First-principles data

crystal	method	remark	thermochemical threshold at 0 K [eV]
the gas-phase ion-pair formation e⁻ + SnEt2Cl2 → SnEt2Cl⁺ + Cl⁻ + e⁻	CCSD(T)//ωB97X-D3(BJ)	not checked against measurements	7.33